First-principles data

| compound | space group | system | functional | remark | result |
|---|---|---|---|---|---|
| Si2CN4 | Aea2, No. 41 | - | optB88-vdW | doubtful: it includes the strain energy of another functional's geometry | formation energy -0.8 eV per atom |
| Al2In3ScN6 | P3m1, No. 156 | neutral nitrogen vacancy (next to 3 Al and 1 In), 36-site supercell | DFT (PBE) | - | computed widest gap near the Fermi level 0.925 eV; computed gap between filled and empty levels 0.000 eV |